Task: estimate the band alignment (HSE06, as a correction to r2SCAN+rVV10) result for the (110) surface of clinopyroxene MgGeO3 (space group C2/c) (remark: about 0.3 eV more on a face of like energy).
Answer: minimum band offset relative to InP (HSE06) 0.56 eV and E$_{CBM}$ − E$_{CBM}$(InP) for the most stable facet in HSE06 0.56 eV

Q: What does band alignment (HSE06, as a correction to r2SCAN+rVV10) give for a (001) slab of Ga(OH)$_{2}$F (space group P2$_{1}$/c)?
A: The minimum band offset relative to InP (HSE06) is 2.17 eV, the hole barrier height Φ$_{h}$ from InP (HSE06, most stable facet) is 2.55 eV and the E$_{CBM}$ − E$_{CBM}$(InP) for the most stable facet in HSE06 is 2.17 eV.

Q: What does band alignment (HSE06, as a correction to r2SCAN+rVV10) give for a (01-12) slab of InNb$_{4}$Te$_{4}$Se$_{4}$ (space group R3m)?
A: The minimum band offset relative to InP (HSE06) is -0.41 eV, the hole barrier height Φ$_{h}$ from InP (HSE06, most stable facet) is -0.05 eV and the E$_{CBM}$ − E$_{CBM}$(InP) for the most stable facet in HSE06 is -0.41 eV.